Calculated properties

trigonal BaTiTeO6 (space group P312), 300 K / r2SCAN / median free path (heat carriers) 24 nm / median speed (heat carriers) 2.8 km/s / median lifetime (heat carriers) 9.7 ps